DFT results

According to DD-RSH-CAM, Te substituting for Se (next to 3 Bi) in Ba2Bi2Se5 [P-3m1] (1 in 20) has a theoretical widest gap near the Fermi level of 1.052 eV and a theoretical gap between filled and empty levels of 1.052 eV. According to MACE-MPA-0 (machine-learned potential), La2O2Sn3Y4 [I4/mmm] has a formation energy of -1.62 eV/atom.